According to r²SCAN+rVV10, amorphous Si59C41 at 2.449 g/cm³ (remark: a learned potential made the glass) has a Young's modulus of 184.738 GPa, a mean bond length of 2.019 Å, a formation energy of 0.287 eV/atom and a pressure of -9.990 GPa. According to r²SCAN+rVV10, non-crystalline B53C26H16Si5 (mass density 2.004 g cm⁻³) (remark: a learned potential made the glass) has a Young's modulus of 185.045 GPa, a mean coordination of 4.600, a mean bond length of 1.737 Å, a formation energy of 0.235 eV/atom and a pressure of -3.515 GPa. At the r²SCAN+rVV10 level, non-crystalline C52H23Si25 (mass density 2.574 g cm⁻³) (remark: a learned potential made the glass) shows a Young's modulus of 227.343 GPa, a mean bond length of 1.788 Å, a formation energy of 0.259 eV/atom and a pressure of 6.708 GPa. At the r²SCAN+rVV10 level, non-crystalline H5Si95 (mass density 2.196 g cm⁻³) (remark: a learned potential made the glass) shows a Young's modulus of 101.043 GPa, a mean bond length of 2.368 Å, a formation energy of 0.271 eV/atom and a pressure of -1.148 GPa.